Computed values

low-density amorphous structure of InGaZnO4 at 4.75 grams per cubic centimetre, O atom (bonded to 2 In and 1 Ga at 1.88 to 2.11 Å), undefected host, quenched structure no. 7 by LAK on r2SCAN geometries (remark: such values missed their lab check; a learned potential made the glass) → quadrupole coupling C_Q of ¹⁷O 4.91 MHz